{"compound": "adsorbed O atom on the bare (0001) surface of cobalt", "system": "adsorbate density 1.19 nm^-2", "method": "rev-vdW-DF2", "shortest bond from adsorbate O to surface Co [Å]": 1.85}